DFT results

When ZnGa2I4 (P21) is calculated with r2SCAN+rVV10, averaged at 300 K, the direction-averaged hole mass is 0.90 mₑ.

When CdThTeO6 (P312) is calculated with r2SCAN+rVV10, averaged at 300 K, the direction-averaged hole mass is 4.61 mₑ.

When trigonal MgBiLiCl<sub>6</sub> (P312) is calculated with r2SCAN+rVV10, averaged at 300 K, the direction-averaged hole mass is 1.93 mₑ.

We ran r2SCAN+rVV10, averaged at 300 K on trigonal Cd<sub>2</sub>HgF<sub>6</sub> (P-3m1) and found that its direction-averaged hole mass is 4.26 mₑ.

When Cs2NaBiCl6 (Fm-3m) is calculated with r2SCAN+rVV10, averaged at 300 K, the direction-averaged hole mass is 2.81 mₑ.

When rhombohedral PbCdB<sub>2</sub>O<sub>6</sub> (R-3) is calculated with a calculation of effective masses (r2SCAN on HSE06+D3's structure, without spin-orbit coupling), the direction-averaged hole mass is 1.60 mₑ, the electron DOS mass is 0.57 mₑ, the m*<sub>e</sub> along the lightest axis is 0.44 mₑ, the m*<sub>e</sub> along the heaviest axis is 1.03 mₑ, the energy of the next band above the CBM at the same k-point, relative to the CBM is 4.05 eV and the hole density-of-states effective mass is 4.79 mₑ.

We ran r2SCAN+D4, averaged at 300 K on trigonal AlBiTeO<sub>6</sub> (P312) and found that its direction-averaged hole mass is 0.68 mₑ.

We ran r2SCAN+rVV10, averaged at 300 K on rhombohedral BiYCl<sub>6</sub> (R3) and found that its direction-averaged hole mass is 7.68 mₑ.

We ran r2SCAN+rVV10, averaged at 300 K on trigonal ThZnTeO<sub>6</sub> (P312) and found that its direction-averaged hole mass is 3.52 mₑ.

We ran r2SCAN, averaged at 300 K on tetragonal HgRb<sub>2</sub>F<sub>4</sub> (I4/mmm) and found that its direction-averaged hole mass is 0.97 mₑ.

We ran r2SCAN+rVV10, averaged at 300 K on orthorhombic GaOCl (gallium oxychloride) (Pca2<sub>1</sub>) and found that its direction-averaged hole mass is 2.99 mₑ.

We ran r2SCAN, averaged at 300 K on rhombohedral PbGeO<sub>3</sub> (lead metagermanate) (R-3) and found that its direction-averaged hole mass is 1.22 mₑ.

When rhombohedral InF<sub>3</sub> (indium fluoride) (R-3c) is calculated with r2SCAN+rVV10, averaged at 300 K, the direction-averaged hole mass is 6.58 mₑ.

When cubic cesium titanium iodide is calculated with r2SCAN+rVV10, averaged at 300 K, the direction-averaged hole mass is 1.09 mₑ.